LDA run on CuRh2 (P-3m1), lattice fixed to that of IrRh2 finished: DOS within ~0.2 eV of E_F = 1.210 states/eV per atom, mean Fermi velocity ⟨v_F⟩ = 3.672 10⁵ m/s
GAM run on GaB3P4 (Cm) finished: ΔE_f = -0.06 eV/atom
r²SCAN+D3(BJ) run on Sr2AlBiO6 (I4/m) (remark: doubtful) finished: hole conductivity effective mass (directional harmonic mean) = 1.282 m_e
r²SCAN-L run on Sr4Te3 (R-3m), pressure: 2 GPa finished: V/N = 38.4 Å³/atom
PET-OMat-S (machine-learned potential) run on MgCdO2 (R3m), biaxial ε_∥ = +1.2%, (0001) plane finished: V/N = 14.8 Å³/atom
WC run on Li2MgZnN2 (R3m) finished: calculated direct band gap = 1.399 eV
optB86b-vdW run on ScPdAg4 (F-43m) finished: ΔE_f = -0.11 eV/atom
r²SCAN run on Zn2Hg4Se3S3 (P1), lattice fixed to that of Cd2Hg4Se3S3 (remark: doubtful: the gap is so narrow that the bands may be crossed or inverted) finished: calculated E_gap = 0.13 eV
SevenNet-0 (machine-learned potential) run on ScPdNi4 (F-43m), ε = +3% along [110], all other strain components zero finished: frequency of the lowest Γ-point optical mode (negative values denote imaginary frequencies) = 79.75 cm⁻¹
PET-MAD-S 1.6 (machine-learned potential) run on beryllium selenide (BeSe) (P4_2/mnm), uniaxial [001] strain of -1% finished: V/N = 17.9 Å³/atom
GAM run on AlSF (P4/nmm) finished: V/N = 14.8 Å³/atom
HSE06 run on ZrAl2Si (Cmcm) finished: DOS within ~0.2 eV of E_F = 0.223 states/eV per atom
r²SCAN run on Ta3W2 (R-3m) finished: lattice constant a = 4.567 Å, c = 14.18 Å, crystal density = 17.72 g/cm^3, ⟨d_NN⟩ = 2.768 Å
PBEsol run on Mo3CP2 (R32) finished: bulk modulus B = 268 GPa
DD-RSH-CAM+SOC run on KBrF (I4/mmm) finished: calculated E_gap = 5.33 eV
HSE06 run on YAlI4 (C2/m) finished: calculated E_gap = 1.18 eV